Calculated properties

r2SCAN+rVV10 predicts that (111)-oriented polar orthorhombic Hf0.5Zr0.5O2 (space group Pca2_1) between short-circuited (0001)-oriented ruthenium electrodes (6 cation planes thick, ordered alloy, hcp Ru strained to fit the film, abrupt single-domain model, polarization counted from cubic fluorite, with Pt in place of the metal of the electrode's first plane at its top interface, polarized toward the top interface, at the interface that the polarization points away from) (remark: not checked against measurements) has an areal number density of film Hf to electrode Ru contacts of 15.5 per nm², a minimum d(Hf–Ru) across the interface (film Hf, electrode Ru) of 2.99 angstrom and an average contact length d_avg from hafnium in the film to ruthenium in the electrode of 3.43 angstrom.

r2SCAN+rVV10 gives a shorted capacitor of polar (Pca21) Hf0.5Zr0.5O2 (001) between O-ended RuO2(100) electrodes (6 cation planes thick, ordered alloy, rutile RuO2 strained to fit the film, abrupt single-domain model, polarization counted from cubic fluorite, polarity named as it started, at the interface that the polarization points away from) (remark: not checked against measurements; the film distorted out of its phase; the film reconstructed here) an areal number density of film Hf to electrode Ru contacts of 6.3 per nm², a minimum d(Hf–Ru) across the interface (film Hf, electrode Ru) of 3.03 angstrom and an average contact length d_avg from hafnium in the film to ruthenium in the electrode of 3.18 angstrom.